Calculated properties

crystal & symmetry & system & theory & remark & result \\
\hline
Cs2Ca2AsSb & P4mm & - & PET-OMat-S (machine-learned potential) & - & bulk modulus 17 GPa \\
orthorhombic Zr$_{3}$Ga$_{5}$ & Cmcm & Na-on-Zr substitution (9-fold site), 1/12 substitution & vdW-DF2 & - & substitution energy 1.36 eV \\
Zn7Se5Te2 & R3m & - & r²SCAN & - & lattice constant a 4.101 Å; lattice constant c 70.25 Å \\
C14 Laves phase Na$_{2}$Ba & - & In-on-Na substitution (site 1 of 2), 1/24 substitution & HSE06 & - & density of states within about 0.4 eV of the Fermi level 0.689 states/eV per atom \\
Sr3SeTe2 & Immm & (001) surface, 6.9 Å film & r²SCAN & - & surface energy 0.65 J/m² \\
tetragonal Ti$_{5}$Mo$_{3}$ & P4/mmm & (110)-oriented surface, 4.5 Å thick & HSE06 & - & work function 4.48 eV \\
Ca2IrO4 & Cmmm & - & r²SCAN & - & density of states within about 0.4 eV of the Fermi level 0.404 states/eV per atom \\
trigonal Hf$_{3}$GeCN & P$\bar{3}$m1 & - & r²SCAN & - & lattice constant a 3.249 Å; lattice constant c 18.78 Å \\
tetragonal Pt$_{4}$Au$_{5}$ & I4/mmm & neutral H interstitial defect, supercell size: 27 atoms, chemical potential limit: Pt-rich & r2SCAN+rVV10+SOC & doubtful: it includes the strain energy of another functional's geometry & formation energy 0.29 eV \\
orthorhombic BaZnIn$_{4}$ & Cmcm & - & PBEsol & doubtful & density of states within about 0.4 eV of the Fermi level 0.366 states/eV per atom \\
trigonal ZrWC$_{2}$ & P3 & Hf-on-Zr substitution (6-fold site), 1/9 substitution & r²SCAN & - & lattice constant a 5.378 Å; lattice constant c 5.993 Å; mean distance from the doped site to its 6 nearest neighbours 2.266 Å; change in volume per atom -0.280 % \\
Cs6Tl3Ti3Br16Cl2 & I4mm & far pair & PBEsol & - & net spin moment of the cell 3 μB; largest spin moment on one atom 0.881 μB; interaction energy of the pair (negative for attraction) -0.004 eV \\
orthorhombic Sc$_{2}$ZrNiCu$_{2}$Al$_{3}$ & Amm2 & neutral antisite Zr on the Cu sublattice, 36-site supercell, all Δμ = 0 relative to the elemental phases & MACE-MPA-0 (machine-learned potential) & - & formation energy 2.23 eV \\
triclinic CaGe$_{2}$O$_{5}$ & - & Nb-on-Ca substitution, doped with 25% niobium & r2SCAN+D3(BJ) & doubtful: the moment doesn't fit the electron count, so bands are partly filled on this k-mesh & net spin moment of the cell 2.091 μB; largest spin moment on one atom 1.175 μB \\
monoclinic Sr$_{2}$In$_{3}$Bi$_{2}$ & C2/m & (110)-oriented surface, 4.7 Å thick & r²SCAN & - & surface energy 0.42 J/m² \\
trigonal Zr$_{9}$Si$_{15}$Ge$_{2}$C$_{22}$ & P3 & two solute atoms near each other & HSE06 & - & theoretical gap between filled and empty levels 0.053 eV; largest spin moment on one atom 0.000 μB \\